Simulation summary

formula	space group	system	functional	remark	ΔE (vs. R-3c phase) [meV/atom]
ferroelectric LiNbO<sub>3</sub>	R3c	space group Cc before optimization	RPBE	doubtful: it includes the strain energy of another functional's geometry	-29.85